Within optB88-vdW//r2SCAN+rVV10, the reaction [C4H8O]H* + Ru(EtCp)2 → [C4H8O]Ru(EtCp)* + EtCpH (Ru(EtCp)2 = bis(ethylcyclopentadienyl)ruthenium) at a full inhibitor layer of butanal (bound by butanal + H* → C4H9O*; 3.0 per nm²), less one molecule per cell, on hydroxylated monoclinic ZrO2(-111), with 4.5 bridging OH per nm² (1.33 nm² cell) (remark: not checked against measurements; an unconfirmed saddle) is found to have a transition-state level, with the zero of energy at the separated reactants of 1.32 eV and an E_TS − E_IS, with the adsorbed state as initial state (IS) of 2.67 eV. Within scalar-relativistic CCSD(T), an isolated pair of neutral Li and F atoms (lowest electronic state found, classical scattering by the repulsive part of the potential, by centre-of-mass energy) (remark: not checked against measurements) is found to have a momentum-transfer cross section at 100 eV of 0.965 Å² and a momentum-transfer cross section at 300 eV of 0.392 Å². an isolated slab with 6 metal-atom layers built from bulk ferroelectric Pca21 Hf₀.₅Zr₀.₅O₂ in the (010) orientation ((2×1) surface cell, no adsorbates, polar axis along [001], Hf and Zr on alternating planes) was studied in one-shot HSE06 on r2SCAN+rVV10 orbitals and geometries (remark: not checked against measurements; the k-mesh can miss a band edge), where its E_ea relative to the bulk conduction-band edge (mean of both sides) equals 3.35 eV. Within HSE06, the Sb_Ge–V_Ge complex in germanium-I (μ_tot(q = -1) = 2 μB, μ_tot(q = -2) = 1 μB) (remark: the spin is unsure; depends on the cell's size; from an extrapolated curve; such barriers missed their lab check, and real ones can be far lower) is found to have an E_b,p (classical, CC diagram, q = -2 before capture) of 0.81 eV. H₂O₂ adsorbed on CH₃-terminated Si(111), with one CH₃ on each top Si atom (coverage 0.87 per nm², reacted: split into OH2 (unbound) and O (on Si), 1 O-O and 1 O-H bonds opened and 1 O-H bond formed) was studied in r2SCAN+rVV10 (remark: not checked against measurements; other products may be lower), where its reaction energy for chemisorption from the gas, with reaction at the surface (negative = exothermic) equals -4.47 eV. N_O in amorphous In-Zn oxide (In:Zn = 1:5) (mean over 4 sites with 4 Zn around the defect's anion, Fermi level at the conduction band minimum, against ½N2 and ½O2) was studied in HSE06 (remark: a learned potential made the glass; not checked against measurements, and a related check on crystals missed; a single hole may be bound too weakly), where its defect formation energy E^f[X^q] for q = 0 equals 4.83 eV. the gas-phase reaction Ir(acac)3 → Ir(acac)2 + acac (acac: acetylacetonate) was studied in ωB97M-V//PBE0-D3(BJ) (remark: not checked against measurements), where its enthalpy change for the reaction at 298 K equals 311.5 kJ mol⁻¹. V substituting for Co at the basal ⟨a⟩ edge dislocation in cobalt (Co) in P6₃/mmc, No. 194 (Burgers vector b = 1/3⟨11-20⟩, dislocation line ∥ ⟨1-100⟩, glide plane (0001), defect spacing along the line 8.7 Å) was studied in RPBE, where its distance between V and its closest neighboring atom in the bulk equals 2.52 Å, its Löwdin charge of V in the bulk equals 0.16 e and its Hirshfeld moment on the V atom in the bulk crystal equals 1.36 μ_B. Within RPA+rSE@PBEsol//r2SCAN+rVV10, HCl adsorbed on OH-terminated 4H-SiC(0001), with one OH on each top Si atom (molecularly adsorbed at 1.02 per nm²) (remark: not checked against measurements; an idealized termination) is found to have an adsorbate binding energy E_b (more negative = stronger binding) of -0.26 eV. Within transition-state theory on rev-vdW-DF2//r2SCAN+rVV10, the reaction [C2H5S]* + MoO2Cl2 → Cl* + [C2H5S]MoO2Cl at a full inhibitor layer of ethanethiol (bound by EtSH + OH* → C2H5S* + H2O; 4.5 per nm²) on amorphous Al₂O₃ with 7.2×10¹⁴ OH/cm² (cell footprint 1.11 nm², gas pressure set to 10 Pa) (remark: not checked against measurements; one patch of a glass that a learned potential made; the slab has a lower form; with estimated vibrations) is found to have a log10 of the net turnover frequency in s⁻¹ at 250 °C, neglecting competing reactions of 0.5, a log10 of the net turnover frequency in s⁻¹ at 400 °C, neglecting competing reactions of 0.0 and a log10 of the net turnover frequency in s⁻¹ at 550 °C, neglecting competing reactions of -0.3. Tricarbonyl(1,3-cyclohexadiene)ruthenium adsorbed on β-Si₃N₄(0001) surface with OH and NH densities of 6.0 and 6.0 nm⁻², respectively (cell footprint 1.50 nm², gas pressure set to 10 Pa) was studied in transition-state theory on optB88-vdW//r2SCAN+rVV10 (remark: not checked against measurements; the slab has a lower form), where its log10 θ_mol,eq (fractional, non-reactive) at 250 °C equals -7.5. The reaction Al-O + H2O → Al-OH + H-O of one molecule with one Al-O bond in amorphous phase of MgAl₂O₄ (attack at the Al of one AlO4 unit, 1.78 Å bond taken as typical, leaving O shared by 3 Al at 112° and 117° to this bond) was studied in PBE0-D3(BJ) on r2SCAN+rVV10 geometries (remark: a learned potential made the glass), where its calculated electronic gap of the cell at k = 0 before the gas molecule enters equals 5.84 eV and its calculated zone-center band gap of the supercell with the intact molecule next to the reaction site equals 5.82 eV. the gas-phase reaction TaCl4(OiPr) → TaCl4(OH) + propene was studied in PBE0-D3(BJ) (remark: not checked against measurements), where its single-step enthalpy barrier at 298 K equals 161.0 kJ mol⁻¹ and its single-step entropy of the transition state relative to the reactants at 298 K and 1 bar equals 11 J/(mol K). Within harmonic transition-state theory on optB88-vdW//rev-vdW-DF2, dissociation of adsorbed SiHI₂ into SiHI* and I* on Si-terminated NbSi₂(101̄2) (remark: the same calculation in rev-vdW-DF2 missed its lab check on barriers; no saddle, as the path falls straight to the products) is found to have a log10(k_f/s⁻¹) at 200 °C of 11.2, a log10(k_f/s⁻¹) at 300 °C of 11.4, a log10(k_f/s⁻¹) at 400 °C of 11.5 and a log10 of the reverse rate constant in s⁻¹ at 300 °C, per site at unit coverages of 5.5. The etch step (*O)2SiF2 + FNO(g) → (*O)SiF3 + *ONO (FNO breaking the Si-O back bond; once the site has reacted with 1 HF) on α-cristobalite SiO₂(101) at a single-silanol coverage of 4.9 groups/nm² (simulation cell of 1.63 nm²) was studied in transition-state theory on r2SCAN+rVV10 (remark: this method missed its lab check on barriers; a lower path may exist), where its log10 of the elementary-step rate per free surface site in s⁻¹ from the gas at p = 1 Torr and T = 25 °C equals -1.1, its log10 of the elementary-step rate per free surface site in s⁻¹ from the gas at p = 1 Torr and T = 250 °C equals -0.1, its log10 of the elementary-step rate per free surface site in s⁻¹ from the gas at p = 1 Torr and T = 600 °C equals 0.6, its log base 10 of the per-second reaction rate constant of the adsorbed species at 25 °C equals 1.5, its log base 10 of the per-second reaction rate constant of the adsorbed species at 250 °C equals 5.8 and its log base 10 of the per-second reaction rate constant of the adsorbed species at 600 °C equals 8.0. An O atom (neighbours Ga at 1.81 Å (which has 4 O), Zn at 1.90 Å (5 O), In at 2.23 Å (6 O); 3.4 Å from the defect) at an O vacancy (charge 0; the missing O was bonded to 2 In and 1 Ga; nearest metals In at 1.7 Å, In at 2.3 Å, Ga at 2.4 Å, Ga at 3.1 Å and Zn at 3.5 Å) in amorphous In-Ga-Zn-O (In:Ga:Zn = 3:1:2) was studied in HSE06 on r2SCAN geometries (remark: such values missed their lab check; a learned potential made the glass; it may ionize in a larger cell), where its ¹⁷O NMR quadrupolar coupling parameter C_Q equals 4.40 MHz and its asymmetry η_Q of the quadrupole coupling tensor equals 0.35. the reaction Al(CH3)3Br* → Al(CH3)2Br* + CH3* on Al/Sc-terminated Al3Sc(111) was studied in RPBE//rev-vdW-DF2 (remark: an adsorbate has partly split; an earlier saddle may be higher), where its activation energy (E_a) relative to the adsorbed reactant state equals 0.33 eV. the gas-phase dissociative ionization e⁻ + Zn(MeCp)2 → Zn(MeCp)⁺ + MeCp + 2 e⁻ was studied in ωB97M-V//ωB97X-D3(BJ) (remark: not checked against measurements), where its reaction threshold energy from thermochemistry at 0 K equals 9.84 eV. the gas-phase reaction MoCl4 + NH3 → MoCl3(NH2) + HCl was studied in transition-state theory on ωB97M(2)//PBE0-D3(BJ) (remark: not checked against measurements; the barrier from the reactants' complex may be much higher), where its lg(k′/s⁻¹) at 200 °C and 100 Pa coreactant partial pressure, pseudo-first-order equals -2.7, its lg(k′/s⁻¹) at 300 °C and 100 Pa coreactant partial pressure, pseudo-first-order equals -1.6 and its lg(k′/s⁻¹) at 400 °C and 100 Pa coreactant partial pressure, pseudo-first-order equals -0.8. Within r2SCAN+rVV10, anatase TiO2 with 1 Ca for Ti and 2 interstitial H in 8 formula units (lowest arrangement found, stress-free, space group P1) (remark: not checked against measurements) is found to have a smallest lattice constant of 3.728 Å, a second-longest lattice constant of 3.810 Å, a largest of the lattice constants a, b and c of 10.240 Å, a cell volume per formula unit of 36.36 Å^3 and a maximum displacement from an ideal lattice site of 0.91 Å. Within HSE06 on r2SCAN geometries, an O atom (bonded to 2 In, 1 Ga and 1 Zn; 2.81 Å from the defect) at interstitial H (charge -1; as H on metal; nearest metals Zn at 1.7 Å, In at 1.8 Å, In at 2.7 Å, Zn at 3.3 Å and In at 3.4 Å) in amorphous In-Ga-Zn-O (In:Ga:Zn = 1:3:6) (remark: such values missed their lab check; a learned potential made the glass; usually not the lowest form at this charge) is found to have a ¹⁷O NMR quadrupolar coupling parameter C_Q of -2.11 MHz. Within LAK on r2SCAN geometries, an H atom (neighbours Ga at 1.56 Å (which has 3 O); nearest O at 2.44 and 2.71 Å) at interstitial H (charge -1; as H on metal; nearest metals Ga at 1.6 Å, Ga at 2.5 Å, Ga at 2.5 Å, In at 2.9 Å and Ga at 3.2 Å) in amorphous InGaO_x (In/Ga = 1/1) (remark: such values missed their lab check, which had only other elements; a learned potential made the glass; usually not the lowest form at this charge) is found to have a ²H quadrupole coupling constant C_Q of 0.080 MHz and an asymmetry η_Q of the quadrupole coupling tensor of 0.04. Within scalar-relativistic ωB97M-V, an isolated pair of neutral Ni and Lu atoms (lowest electronic state found, relative to the separate atoms) (remark: not checked against measurements) is found to have a potential energy of interaction with the atoms 0.7 Å apart of 688.1 eV, a potential energy of interaction with the atoms 0.8 Å apart of 380.3 eV, a potential energy of interaction with the atoms 0.9 Å apart of 217.8 eV, a potential energy of interaction with the atoms 1 Å apart of 128.4 eV, a potential energy of interaction with the atoms 1.1 Å apart of 76.60 eV and a potential energy of interaction with the atoms 1.2 Å apart of 45.51 eV. Within r2SCAN+rVV10, dual cation-doped m-HfO₂ (P21/c) with La on 12.5% and Ti on 6.25% of cation sites and charge-compensating vacancies on 3.12% of O sites (unstressed, disorder represented by a single Hf₂₆La₄Ti₂O₆₂ quasirandom cell) is found to have a mean Z* of La of 4.29 e, a mean Z* of Hf of 5.13 e, a mean Z* of Ti of 5.02 e and a mean Z* of O of -2.59 e. the gas-phase ion-pair formation e⁻ + SeH(OiPr) → Se(OiPr)⁺ + H⁻ + e⁻ was studied in PBE0-D3(BJ)//ωB97X-D3(BJ) (remark: not checked against measurements), where its reaction threshold energy from thermochemistry at 0 K equals 10.58 eV. Within RPBE//rev-vdW-DF2, CH₃O adsorbed on Ru(101̄5) (in-plane cell area 1.35 nm²) is found to have a ΔE_f per adsorbate at θ = 0.7 nm⁻² (ref. CH₄(g), H₂O(g), H₂(g)) of 0.66 eV, a ΔE_f per adsorbate at θ = 3.0 nm⁻² (ref. CH₄(g), H₂O(g), H₂(g)) of 0.70 eV, a ΔE_f per adsorbate at θ = 4.4 nm⁻² (ref. CH₄(g), H₂O(g), H₂(g)) of 0.90 eV, a ΔE_f per adsorbate at θ = 5.9 nm⁻² (ref. CH₄(g), H₂O(g), H₂(g)) of 1.03 eV, a ΔE_f per adsorbate at θ = 6.6 nm⁻² (ref. CH₄(g), H₂O(g), H₂(g)) of 1.14 eV and a ΔE_f per adsorbate at θ = 8.9 nm⁻² (ref. CH₄(g), H₂O(g), H₂(g)) of 1.44 eV. Within B2GP-PLYP-D3(BJ)//ωB97X-D3(BJ), the gas-phase dissociative ionization e⁻ + GeF(OH) → GeF + OH⁺ + 2 e⁻ (remark: not checked against measurements) is found to have a reaction threshold energy from thermochemistry at 0 K of 17.55 eV. Within LAK on r2SCAN geometries, an O atom (bonded to 4 In; 3.38 Å from the defect) at an O vacancy (charge +2; the missing O was bonded to 3 In and 1 Ga; nearest metals In at 2.2 Å, In at 2.4 Å, Ga at 2.6 Å, In at 2.8 Å and In at 3.8 Å) in amorphous In-Ga-Zn oxide (In:Ga:Zn = 4:1:1) (remark: such values missed their lab check; a learned potential made the glass) is found to have a ¹⁷O NMR quadrupolar coupling parameter C_Q of -2.36 MHz. layered hexagonal phase of ZnO containing sodium at 16.7% and aluminum at 16.7% of the cation sites, constrained to stay flat (unstressed, disorder represented by a single Zn₃₂Na₈Al₈O₄₈ quasirandom cell) was studied in r²SCAN (remark: not checked against measurements), where its lattice parameter a equals 3.465 Å and its lattice constant c equals 4.343 Å. one Cr atom on free-standing monolayer h-BN with a 21.8° tilt boundary of pentagons and heptagons, with N-N bonds was studied in RPBE on r2SCAN+rVV10 geometries (remark: not checked against measurements; a trap on the path costs more to leave; from below, a trap on the path costs more to leave), where its crossing barrier from the upper face to the lower face, with the landed adatom as initial state equals 1.16 eV and its out-of-plane diffusion barrier across the sheet from the bottom side, from the landing site equals 1.19 eV. Within PBE0-D3(BJ)/SMD//B3LYP-D4, the GeH₂(GeH₃)-GeH₃ + NH₃ reaction in water (Ge-Ge cleavage, Ge cluster model) (with 3 extra water molecules treated explicitly, 1 mol L⁻¹ etchant, direct pathway involving no adduct) (remark: this method missed its lab check; no saddle was found, so a constrained structure stands in for it) is found to have a ΔG of TS2 vs. separated reactants (Ge–O formation, 25 °C) of 145.5 kJ mol⁻¹. Within r2SCAN+rVV10, polar orthorhombic (Pca21) ZrO2 with Ga on 6.25% of the cation sites and compensating vacancies on 1.56% of the O sites ((001) film at -1% biaxial strain, one quasi-random Zr30Ga2O63 cell, single domain, axis 1 the long one and 3 along the polarization as counted from fluorite) (remark: not checked against measurements) is found to have an effective d33 of a film clamped by its substrate, along the film normal of -2.31 pm/V.